[HSE06+D3(BJ)] Bi4Se4I3Cl in No. 8: calculated direct gap E_g,dir = 1.924 eV
[HISS] PbMg2SeTe2 in Cm: calculated direct gap E_g,dir = 2.639 eV